1. monoclinic Al₂TaNbO₈ (aluminum tantalum niobium oxide) (Cm): LDA (remark: doubtful) hole mass (harmonic mean over directions) 1.308 m_e
2. InGa3P3Sb (P1): PBEsol hole mass (harmonic mean over directions) 0.119 m_e
3. Ba3Ta2O8 (R-3m): PBE (remark: doubtful) hole mass (harmonic mean over directions) 2.551 m_e
4. monoclinic Hf₂ZrS₂Se₄ (Cm), 2D form, 2L: optB88-vdW hole mass (harmonic mean over directions) 0.210 m_e
5. trigonal Si₃GeO₈ (P3): PBE hole mass (harmonic mean over directions) 1.942 m_e
6. orthorhombic Hf₂ZrSnO₈ (hafnium zirconium tin oxide) (Pmmm): PBEsol hole mass (harmonic mean over directions) 1.796 m_e, shear modulus (Hill average) 98.56 GPa, Young's modulus (Hill average) 256.4 GPa, highest zone-centre vibration of the computed cell 782.8 cm⁻¹, energy of mixing from HfSnO4 and HfZrO4 in the Pmmm structure 2.200 meV/atom, Poisson's ratio (Hill average) 0.300
7. orthorhombic HfGeSn₂O₈ (Immm): PBEsol hole mass (harmonic mean over directions) 1.630 m_e
8. orthorhombic Sn₂SiGeO₈ (Pmmm): r²SCAN hole mass (harmonic mean over directions) 1.738 m_e, shear modulus (Hill average) 117.2 GPa, Young's modulus (Hill average) 301.5 GPa, Poisson's ratio (Hill average) 0.286, longitudinal speed of sound in a polycrystal 7.958 km/s, transverse speed of sound in a polycrystal 4.354 km/s
9. Zn8S4Se3Te (Pm): PBEsol hole mass (harmonic mean over directions) 0.305 m_e
10. TaReS4 (Pm): optB86b-vdW hole mass (harmonic mean over directions) 0.758 m_e
11. orthorhombic CaPbTi₂O₅S (Amm2): PW91 (remark: doubtful) hole mass (harmonic mean over directions) 1.186 m_e
12. monoclinic In₂GaSe₃ (indium gallium selenide) (Cm): PBE+D3 hole mass (harmonic mean over directions) 0.135 m_e
13. monoclinic ZnIn₂TeSe₃ (Cm): r²SCAN hole mass (harmonic mean over directions) 0.294 m_e, energy of mixing from ZnIn2Se4 and ZnIn2Te4 in the I-42m structure 8.287 meV/atom
14. monoclinic Bi₂Br₃I₃ (Cm): PBE+D3(BJ) hole mass (harmonic mean over directions) 0.835 m_e
15. monoclinic AlSe (aluminium monoselenide) (C2/m): GLLB-SC hole mass (harmonic mean over directions) 0.515 m_e
16. Na2TeO3 (P-3): r²SCAN hole mass (harmonic mean over directions) 2.892 m_e
17. tetragonal PbZnO₂ (lead zinc oxide) (P4mm), 2D form, 1 layer thick: r2SCAN+rVV10 hole mass (harmonic mean over directions) 0.550 m_e
18. brucite MgH₂O₂, 2D form, 3L: PBE+D3(BJ) hole mass (harmonic mean over directions) 1.018 m_e
19. rhombohedral SbAsI₆ (R3): PBE+D3(BJ) hole mass (harmonic mean over directions) 0.898 m_e, shear modulus (Hill average) 8.29 GPa, Young's modulus (Hill average) 20.62 GPa, highest zone-centre vibration of the computed cell 180.6 cm⁻¹, energy of mixing from SbI3 and AsI3 in the R-3 structure 3.432 meV/atom, Poisson's ratio (Hill average) 0.244
20. Bi3SbS2Te4 (Cm): r2SCAN+D4 hole mass (harmonic mean over directions) 0.192 m_e
21. orthorhombic Ge₂NBr (Pmn2₁), 2D form, 1 layer thick: LDA (remark: doubtful) hole mass (harmonic mean over directions) 0.614 m_e
22. monoclinic AlGa₅P₃As₃ (Cm): PBEsol+D3 hole mass (harmonic mean over directions) 0.175 m_e
23. monoclinic WMoSSe₃ (Cm), 2D form, 2L: PBE+D3(BJ) hole mass (harmonic mean over directions) 1.298 m_e
24. RbAgB2F8 (Amm2): optB88-vdW (remark: doubtful) hole mass (harmonic mean over directions) 5.722 m_e
25. monoclinic WMo₃O₁₂ (tungsten molybdenum oxide) (Cm): rev-vdW-DF2 (remark: doubtful) hole mass (harmonic mean over directions) 1.789 m_e
26. orthorhombic K₂ReI₃Cl₃ (Fmm2): PBE (remark: doubtful) hole mass (harmonic mean over directions) 2.135 m_e, largest spin moment on one atom 2.193 μB
27. triclinic InGaSc₂Al₄O₁₂ (P1̄): r²SCAN hole mass (harmonic mean over directions) 1.380 m_e
28. trigonal WTeMoO₉ (P3m1): PBEsol (remark: doubtful) hole mass (harmonic mean over directions) 1.520 m_e
29. triclinic AlIn₅WO₁₂ (aluminum indium tungsten oxide) (P1): PBEsol (remark: doubtful) hole mass (harmonic mean over directions) 2.772 m_e
30. tetragonal YScInN₃ (yttrium scandium indium nitride) (I4mm): LDA hole mass (harmonic mean over directions) 0.375 m_e
31. monoclinic W₂SeTe₃ (C2/m): LDA hole mass (harmonic mean over directions) 1.466 m_e
32. monoclinic ScInAl₂N₄ (scandium indium aluminum nitride) (Pm): RPBE (remark: doubtful) hole mass (harmonic mean over directions) 1.267 m_e